formula	system	theory	remark	transition-state destabilization relative to the clean surface, both energies referenced to the gas (positive = less stable) [eV]
CH3OH(ads) → CH2OH(ads) + H(ads) on Ru(0001) with 0.6 nm⁻² of preadsorbed para-cymene	1.59 nm² cell, cymene: p-cymene	r2SCAN+rVV10//rev-vdW-DF2	the same calculation in rev-vdW-DF2 missed its lab check on clean surfaces' barriers; the clean surface's cell may differ in width	0.11
surface reaction CH3OH* → CH2OH* + H* over Mo(110) in the presence of 2.3 adsorbed acac groups per nm²	1.75 nm² cell, acac: acetylacetonate	optB88-vdW//rev-vdW-DF2	the same calculation in rev-vdW-DF2 missed its lab check on clean surfaces' barriers; the layer has a lower arrangement that the search missed; the barrier may be too high, as the path starts above the reactants' lowest state; the clean surface's cell may differ in width	0.53